Calculated properties

Task: estimate the r2SCAN meta-GGA result for an O atom (bonded to 2 In and 1 Ga; 2.66 Å from the defect) at an O vacancy holding one H (charge +1; as H on metal; the missing O was bonded to 2 In and 2 Ga; nearest metals Ga at 2.0 Å, In at 2.1 Å, Ga at 2.3 Å, In at 2.7 Å and Ga at 3.3 Å) in amorphous indium-gallium oxide (3:1 In:Ga) (remark: such values missed their lab check; a learned potential made the glass).
Answer: ¹⁷O quadrupolar coupling constant C_Q 4.25 MHz and electric-field-gradient (EFG) asymmetry η 0.41

Q: What does HSE06 on r2SCAN+rVV10 geometries give for planar-constrained hexagonal h-ZnO with 66.7% of the cations replaced by Mg (clamped to the wurtzite phase's (0001) plane at -1% biaxial strain, one quasi-random Mg32Zn16O48 cell) (remark: not checked against measurements)?
A: The energy relative to the wz film is 232.7 meV per formula unit.

Q: What does CCSD(T)//ωB97X-D3(BJ) give for the gas-phase dissociative ionization e⁻ + PHMe2 → PHMe⁺ + CH3 + 2 e⁻ (remark: not checked against measurements)?
A: The thermochemical reaction threshold ΔE(0 K) is 11.75 eV.

Task: estimate the DD-r2SCAN result for a vacancy–H defect pair (V(C)–H(i)) in C (space group No. 227) (in its lowest form at each charge).
Answer: (0/-) CTL above the VBM 2.58 eV, linear pressure coefficient of ε(0/-1) − E_VBM -3 meV/GPa and pressure derivative of the (0/-1) level depth below the conduction-band minimum 8 meV/GPa